RbKCl2F2 (I4mm) was studied in r2SCAN shifted to the HSE06 gap, where its RI at 589 nm (polarization ⊥ c) equals 1.46 and its index of refraction for c-polarized light (589 nm) equals 2.08.
the rubidium iron protactinium oxide RbFePaO4 (Imma, #74) was studied in r2SCAN+U shifted to the HSE06 gap, where its n (E ∥ a, λ = 589 nm) equals 2.00, its refractive index along the b axis at 589 nm equals 1.88 and its index of refraction for c-polarized light (589 nm) equals 2.02.
C8H6Br2Cl2CuN4 (P21/c) was studied in r2SCAN+rVV10 shifted to the HSE06 gap, where its refractive index along a* (λ = 589 nm) equals 1.77, its index of refraction for c-polarized light (589 nm) equals 1.96 and its refractive index along the b axis at 589 nm equals 2.05.
Ba4ClIN2 (R-3m, #166) was studied in r2SCAN+rVV10 shifted to the HSE06 gap, where its RI at 589 nm (polarization ⊥ c) equals 2.42 and its index of refraction for c-polarized light (589 nm) equals 2.44.
Within r2SCAN+rVV10 shifted to the HSE06 gap, intermetallic Ba5SnBi2 (Pnma, #62) is found to have a n (E ∥ a, λ = 589 nm) of 3.45, a refractive index along the b axis at 589 nm of 3.23 and an index of refraction for c-polarized light (589 nm) of 2.83.
Within r2SCAN+rVV10 shifted to the HSE06 gap, C22H22N4NiO4 (P-1, #2) is found to have an index of refraction at 589 nm for light polarized 22° from the c-axis of 1.64, a 589 nm refractive index along an indicatrix axis inclined at 30° to b of 1.82 and a real part of the refractive index at 589 nm with the electric field 34° off the a axis of 1.83.
C22H20N4O6 (P-1, #2) was studied in r2SCAN+rVV10 shifted to the HSE06 gap, where its 589 nm refractive index along an indicatrix axis inclined at 17° to b equals 1.53, its principal refractive index at 589 nm (axis close to the bc-plane normal) equals 1.81 and its index of refraction at 589 nm for light polarized 17° from the c-axis equals 2.39.
FO12P3Pb5 (P63/m, #176) was studied in r2SCAN shifted to the HSE06 gap, where its RI at 589 nm (polarization ⊥ c) equals 1.99 and its index of refraction for c-polarized light (589 nm) equals 1.98.
Li2Rb2SeTe (P4mm, #99) was studied in r2SCAN+rVV10 shifted to the HSE06 gap, where its RI at 589 nm (polarization ⊥ c) equals 2.15 and its index of refraction for c-polarized light (589 nm) equals 2.16.
Cl4IIn5 (C2/m, #12) was studied in r2SCAN+rVV10 shifted to the HSE06 gap, where its n (λ = 589 nm, E nearly ⊥ ab) equals 2.98, its real part of the refractive index at 589 nm with the electric field 4° off the a axis equals 3.12 and its refractive index along the b axis at 589 nm equals 3.36.
Within r2SCAN shifted to the HSE06 gap, the magnesium titanium nitride MgTiN2 (R-3m, #166) is found to have a RI at 589 nm (polarization ⊥ c) of 3.53 and an index of refraction for c-polarized light (589 nm) of 2.91.
Ba2LaAlSe5 (Cmc21) was studied in r2SCAN+rVV10 shifted to the HSE06 gap, where its n (E ∥ a, λ = 589 nm) equals 2.55, its refractive index along the b axis at 589 nm equals 2.51 and its index of refraction for c-polarized light (589 nm) equals 2.51.